Q: What does transition-state theory on r²SCAN+rVV10 give for the reaction Hf(NMe2)4 → Hf(NMe2)3* + NMe2* (Hf(NMe2)4 = tetrakis(dimethylamido)hafnium) at a full inhibitor layer of acetic acid (bound by AcOH → C2H3O2* + ½ H2; 7.4 per nm²), less one molecule per cell, on pristine W(110) (1.48 nm² supercell, gas pressure 10 Pa) (remark: not checked against measurements; from a constrained structure, not a true saddle; the final products' energy is unknown; the inhibitors move aside, over an unknown barrier; with estimated vibrations)?
A: The log10 of the net turnover frequency in s⁻¹ at 150 °C, neglecting competing reactions is -44.6, the log10 of the net turnover frequency in s⁻¹ at 250 °C, neglecting competing reactions is -37.4 and the log10 of the net turnover frequency in s⁻¹ at 350 °C, neglecting competing reactions is -32.5.

Task: estimate the RPBE-D3//r²SCAN+rVV10 result for Sn(NMe2)4 adsorbed on 4H-SiC(0001), with one H on each top Si atom (adsorbed as the whole molecule, 1.02 per square nanometre) (remark: not checked against measurements).
Answer: adsorption energy, negative when adsorption is favourable -0.58 eV

Task: estimate the r²SCAN with HSE06 band edges + a polaron self-interaction correction result for a sodium-on-zirconium substitution in ordered Hf0.5Zr0.5O2 (Cmmm, orthorhombic) (growth conditions chosen to minimise the dopant's formation energy, chemical potentials of -2.29 eV (Na) and -9.04 eV (Zr) referenced to the elements) (remark: the host itself is unstable; the chemical potentials are unsure; not checked against measurements).
Answer: defect formation energy at the valence band maximum (q = -2) 7.30 eV

Q: What does binary-encounter-Bethe (BEB) theory on Hartree-Fock orbitals with an ωB97M-V threshold give for gaseous Si(GeH3)(OMe)3 (name: (germyl)trimethoxysilane) (remark: not checked against measurements)?
A: The Maxwell-averaged electron ionisation rate coefficient ⟨σv⟩ at Te = 2 eV is 3e-16 m³/s, the Maxwell-averaged electron ionisation rate coefficient ⟨σv⟩ at Te = 3 eV is 2.7e-15 m³/s, the Maxwell-averaged electron ionisation rate coefficient ⟨σv⟩ at Te = 5 eV is 2e-14 m³/s and the Maxwell-averaged electron ionisation rate coefficient ⟨σv⟩ at Te = 10 eV is 1.2e-13 m³/s.

Task: estimate the CCSD(T)//ωB97X-D3(BJ) result for the SiHCl + Cl channel of gas-phase SiHCl2 dissociation (remark: not checked against measurements).
Answer: bond dissociation energy at 0 K 3.29 eV

Q: What does ωB97M-V//ωB97X-D3(BJ) give for the gas-phase dissociation RhCp2 → RhCp + Cp (remark: not checked against measurements)?
A: The bond dissociation energy at 0 K is 3.68 eV.

Task: estimate the rev-vdW-DF2//r²SCAN+rVV10 result for the etch step CH3Cl(g) → CH3 (on 1 O) + Cl (on 1 Ti) (CH3Cl breaking its C-Cl bond) on clean rutile TiO2(110) surface (simulation cell with a 1.15 nm² cross-section parallel to the surface) (remark: not checked against measurements; sensitive to the slab's thickness).
Answer: pre-reaction adsorption energy, negative for a bound state -0.60 eV and reaction energy from the separated reactants to the product -1.20 eV

Q: What does r²SCAN+rVV10 give for a free-standing (101) film of 5 cation layers cut from tetragonal (P42/nmc) ZrO2 (indexed on a 3.6 × 3.6 × 5.2 Å cell, with 1 × (O replaced by 2 Cl) on each face per 45 Å² cell) (remark: not checked against measurements)?
A: The surface energy γ (mean of both faces, relative to the crystal and free HCl and H2O at 0 K) is 0.67 J/m2, the relative energy (references: monoclinic P21/c bulk, free HCl and free H2O, 0 K) is 250.4 meV per cation, the energy of the parent bulk crystal relative to the bulk monoclinic (P21/c) phase is 60.9 meV per cation, the reaction energy relative to the bare film per O replaced by 2 Cl, consuming HCl and releasing H2O (negative if favorable) is -2.251 eV, the abs. face-to-face vacuum-level offset is 0.00 eV and the IE shift vs. bare film (from bulk Ev, avg. of both faces) is 1.11 eV.

Task: estimate the rev-vdW-DF2 result for H* transfer to an acac ligand of Ni(acac)2* giving Ni(acac)* + Hacac* on Ni(111) (Hacac: acetylacetone (enol), acac: acetylacetonate) (remark: close to its periodic image, so may depend on the cell's size; the saddle is only one stage's, and another may be higher; DFT didn't follow the whole path).
Answer: breaking Ni-O bond distance at the TS 2.45 Å, length of the forming O-H bond in the transition state 0.99 Å, magnitude of the imaginary vibrational wavenumber at the saddle point, slab kept rigid 52 1/cm, total net Bader charge of the adsorbed species in the TS geometry -0.51 e and E_ZPE(TS) − E_ZPE(IS) 0.09 eV

Q: What does r²SCAN on r²SCAN+rVV10 geometries give for a surface Si atom (bonded to 4 Co and 2 Si, and to Zr of the adsorbate; 1.5 Å below the adsorbate-free surface's top heavy atom) beside reacted ZrCl4 (split into Cl3Zr (on Co and Si) and Cl (on Co and Si)) on Si-terminated bare CoSi2(111) surface (outermost trilayer Si-Co-Si) (coverage 0.91 × 10¹⁴ cm⁻²) (remark: other products may be lower)?
A: The Si Bader charge (ground state) is 0.61 e and the net Bader charge of the core-ionized silicon atom, core-hole charge included is -0.45 e.

Q: What does PBEsol on r²SCAN+rVV10 geometries give for F in place of O at the 180° domain wall on (100) in polar orthorhombic (Pca21) Hf0.5Zr0.5O2 (with the tetragonal pattern reversed and the polar layers in register, cations ordered in planes that alternate along c, charge +1, defect at (0.25, 0.75, 0.25) of the non-polar parent's cell, 3-fold O site, one defect per 51 Å² of wall, wall moving with oxygen crossing the cation plane) (remark: not checked against measurements; uncorrected for its images' field, which can attract the wall)?
A: The Eb (wall step through the defect, easier direction) is 0.007 eV, the domain-wall step barrier through the defect, harder direction is 0.278 eV, the overall DW propagation barrier across the defect site (easier direction) is 0.394 eV and the overall energy barrier for the domain wall to pass the defect, harder direction is 0.408 eV.

Task: estimate the harmonic transition-state theory on RPBE//rev-vdW-DF2 result for the reaction Ru(CH2CHCH2)2(cod)* + O* → Ru(CH2CHCH2)(CH2CCH2)(cod)* + OH* on Ru(0001) (cod: 1,5-cyclooctadiene).
Answer: log10 of the forward rate constant in s⁻¹ at 200 °C, per site at unit coverages 0.0, log10 of the forward rate constant in s⁻¹ at 300 °C, per site at unit coverages 2.3 and log10 of the forward rate constant in s⁻¹ at 400 °C, per site at unit coverages 3.9

Task: estimate the DFT (r2SCAN) result for one oxygen atom introduced into the amorphous Ta4N structure (in one cell, at the most stable site, with nearby atoms Ta 2.10, Ta 2.11, Ta 2.15, Ta 2.25, Ta 2.60 Å away) (remark: a learned potential made the glass).
Answer: frequency of the lowest of three localized O vibrations with the host held fixed 353 1/cm, frozen-host O vibrational frequency ν2 (second of three in ascending order) 385 1/cm and O vibrational frequency (frozen host, highest of three modes) 536 1/cm

Q: What does harmonic transition-state theory on optB88-vdW//rev-vdW-DF2 give for the loss of SiH3 from cyclo[CH(SiH3)CHCHCHCH](a) to give Cp(a) + SiH3(a) on tetragonal-phase MoSi2 (Si-terminated (112) surface) (remark: the same calculation in rev-vdW-DF2 missed its lab check on barriers; the surface itself rearranges; a much lower path may exist)?
A: The 300 °C reverse rate constant per site at unit coverages, log10(k/s⁻¹) is -1.2.

Q: What does r²SCAN+rVV10 give for a P4mm PbTiO3(001) ferroelectric capacitor with SrO-terminated SrRuO3(001) top and bottom electrodes in short circuit (17 cation planes thick, ending in TiO2, at -1% biaxial strain, cubic perovskite SrRuO3 strained to fit the film, abrupt single-domain model, at the interface that the polarization points toward) (remark: not checked against measurements)?
A: The number of contacts per unit area between film Ti and electrode O atoms is 6.8 per nm², the shortest distance from a film titanium atom to an electrode oxygen atom is 1.82 Å, the average contact length d_avg from titanium in the film to oxygen in the electrode is 1.82 Å, the number of contacts per unit area between film O and electrode Sr atoms is 27.1 per nm², the shortest distance from a film oxygen atom to an electrode strontium atom is 2.94 Å and the average contact length d_avg from oxygen in the film to strontium in the electrode is 2.94 Å.

Task: estimate the DFT (r2SCAN) result for Al (Fm-3m, cubic) (shear plane (111), shear direction [11-2], isotropic tension held at 2 GPa, remaining stresses relaxed, with the hydrostatically expanded crystal as the stress and strain reference) (remark: past the first instability in r2SCAN).
Answer: strain enthalpy ΔH at shear strain γ = 17.5% 42.9 meV per atom, strain enthalpy ΔH at shear strain γ = 19.2% 49.3 meV per atom, strain enthalpy ΔH at shear strain γ = 21% 56.1 meV per atom and strain enthalpy ΔH at shear strain γ = 24.5% 68.6 meV per atom

Task: estimate the DFT (r2SCAN) result for an O atom (bonded to 1 Ga and 3 Zn; 3.17 Å from the defect) at an O vacancy holding one H (charge -1; as H on metal; the missing O was bonded to 4 Zn; nearest metals Zn at 1.9 Å, Zn at 2.1 Å, Zn at 2.1 Å, Zn at 2.8 Å and Zn at 3.0 Å) in amorphous phase of In-Ga-Zn-O with 1:1:4 cation stoichiometry (remark: such values missed their lab check; a learned potential made the glass; it may ionize in a larger cell; metals trap two of the electrons, and in HSE06 such forms are almost never as stable as charge +1).
Answer: NQCC C_Q for ¹⁷O 3.00 MHz and asymmetry parameter η of the electric field gradient tensor 0.14

Q: What does ωB97M-V/SMD//B3LYP-D4 with no outer waters give for the aqueous-phase addition reaction [WO2F4]²⁻ + HF → [WOF5(OH)]²⁻ (remark: not checked against measurements, and ωB97M-V/SMD's mean absolute error on binding constants is 8.1 log units)?
A: The log10(Keq) at T = 25 °C is -6.3 and the ΔG°_rxn(25 °C) is 35.9 kJ mol⁻¹.

Task: estimate the RPBE//rev-vdW-DF2 result for the reaction iPr-dad* → CH3CH(CH3)NCHCHNC(CH3)CH3* + H* on Ni/Si-terminated NiSi(111) (iPr-dad: 1,4-diisopropyl-1,4-diazabutadiene) (remark: not checked against measurements; the surface itself rearranges).
Answer: surface reaction energy ΔE, each adsorbate in its own cell 0.18 eV

Q: What does scalar-relativistic r²SCAN give for an isolated C⁰–Br⁰ atom pair (lowest unrestricted SCF solution located)?
A: The 2M_S at R = 0.9 Å is 1, the 2M_S at R = 1 Å is 1, the 2M_S at R = 1.1 Å is 1, the 2M_S at R = 1.2 Å is 1, the 2M_S at R = 1.3 Å is 1 and the 2M_S at R = 1.4 Å is 1.

Q: What does PBEsol ΔSCF on r²SCAN+rVV10 geometries give for a surface Si atom (bonded to H and 2 Si, and to C of the adsorbate; 0.1 Å above the adsorbate-free surface's top heavy atom; one of 2 alike) beside reacted NiCp2 (inserted into a surface Si-Si bond) on Si(100)-(2×1), with one H on each dimer atom (coverage 0.85 per nm²) (remark: its lab check passed, but had no case like this; other products may be lower)?
A: The binding energy Eb of the silicon 2p3/2 level with respect to the vacuum level of the surface without adsorbates (calibrated to one measured line) is 104.25 eV and the binding energy offset of the silicon 2p3/2 photoemission peak from the substrate's own peak is 0.26 eV.

Task: estimate the ωB97M-V without VV10//ωB97X-D3(BJ) result for gaseous Pd(PF3)3 (name: tris(trifluorophosphine)palladium) (remark: not checked against measurements).
Answer: static electronic polarizability (αxx + αyy + αzz)/3 15.7 Å^3

Task: estimate the DFT (r2SCAN) result for an O atom (bonded to 3 Ga; 2.86 Å from the defect) at an O vacancy (charge +2; the missing O was bonded to 1 In and 2 Ga; nearest metals In at 2.2 Å, Ga at 3.0 Å, Ga at 3.0 Å, Zn at 3.1 Å and Ga at 3.4 Å) in amorphous phase of In-Ga-Zn-O with 1:1:2 cation stoichiometry (remark: such values missed their lab check; a learned potential made the glass).
Answer: NQCC C_Q for ¹⁷O 5.50 MHz and asymmetry parameter η of the electric field gradient tensor 0.19

Q: What does HSE06 on r²SCAN geometries give for an O atom (of a hydroxyl; neighbours Zn at 1.89 Å (which has 4 O), Zn at 1.93 Å (4 O); H at 0.977 Å; 0.98 Å from the defect) at interstitial H (charge +1; as a hydroxyl; nearest metals Zn at 2.4 Å, Zn at 2.5 Å, Zn at 2.6 Å, In at 2.8 Å and In at 3.6 Å) in amorphous In-Ga-Zn oxide (In:Ga:Zn = 4:2:3) (remark: such values missed their lab check; a learned potential made the glass; includes a lasting rearrangement of the glass; the sign means little, as η is near 1)?
A: The NQCC C_Q for ¹⁷O is 5.84 MHz and the asymmetry parameter η of the electric field gradient tensor is 0.99.

Task: estimate the r²SCAN+rVV10 result for MoCl5 adsorbed on a full inhibitor layer of aniline (bound by aniline → C6H6N* + ½ H2; 4.5 per nm²) on bare TiN(100) (1.78 nm² cell) (remark: not checked against measurements; it binds more strongly between the inhibitors; its electronic state is in doubt; the adsorbed precursor is ionized, so this holds only at about one per cell).
Answer: molecular ΔE_ads (negative for binding) -1.22 eV

Q: What does HSE06+rVV10 on r²SCAN+rVV10 geometries give for single Ir atom on freestanding 1H-MoS2 monolayer with two adjacent S vacancies in the top S layer (remark: the same calculation in r2SCAN+rVV10 missed its lab check)?
A: The maximum binding energy over all sites, relative to the free atom (positive = bound) is 5.50 eV and the energy relative to an adatom on the pristine sheet at its deepest site is -2.48 eV.

Q: What does RPBE-D3//r²SCAN+rVV10 give for AlMe3 adsorbed on GaAs(100)-(2×2), ending in As dimers with one H each (adsorbed as the whole molecule, 0.78 per square nanometre) (remark: not checked against measurements; counts from the monomer, though the vapour can be largely dimers)?
A: The adsorption energy, negative when adsorption is favourable is -0.83 eV.

Task: estimate the DD-r²SCAN result for a vacancy of Ga in β-Ga2O3 (C2/m) (on the Ga site with 4 O neighbours at a mean 1.84 Å, net spin 2 μB at charge +1 and 1 μB at charge 0) (remark: the same atoms are lower as another defect; one charge is never the lowest (negative U); such barriers missed their lab check, and real ones can be far lower).
Answer: activation barrier for capture of an electron at charge +1, Marcus model 0.42 eV

Q: What does ωB97M-V//ωB97X-D3(BJ) give for gaseous WCp(CO)(NO) (name: carbonyl(cyclopentadienyl)(nitrosyl)tungsten) (remark: a ground state's spin is unsure)?
A: The singlet–triplet electronic energy gap (ET − ES) is 0.04 eV.

Task: estimate the ωB97M(2) with measured sublimation enthalpies result for the reaction Rh(hfac)(CO)2(g) + 7 H2O(g) → Rh(s) + CF3CHO(g) + 5 CO2(g) + 11/2 H2(g) + 3 HF(g) (hfac: hexafluoroacetylacetonate) (remark: the same calculation in ωB97M-V missed its lab check).
Answer: 298 K reaction enthalpy 0.18 eV

Q: What does hybrid DFT (HSE06) give for lanthanum-doped tetragonal Hf0.5Zr0.5O2 (P42/nmc), 6.25% of cation sites, with O vacancies on 1.56% (compensating) plus 3.12% (uncompensated) of O sites (fully relaxed, single Hf15Zr15La2O61 SQS) (remark: not checked against measurements; the tetragonal cell is distorted, and is tetragonal only on average)?
A: The shortest edge length of the pseudo-cubic unit cell is 5.107 Å, the intermediate pseudocubic lattice parameter is 5.116 Å and the largest pseudocubic lattice parameter is 5.202 Å.

Task: estimate the rev-vdW-DF2 result for an ordered monolayer of the carboxylic acid C12H22O2 (R-COOH → RCOO* + H*, R = undec-10-enyl, H* on a surface anion) on clean Cu2O(111) (areal density 4.84 nm⁻², 3-molecule supercell) (remark: this kind of calculation missed its lab check; a non-stoichiometric surface may be more stable; not every molecule is bonded to the surface; protons moved, so the layer isn't quite the equation's product; includes a rearrangement of the surface).
Answer: z_max(molecules) − z_max(uncoated surface), excluding H atoms 13.6 Å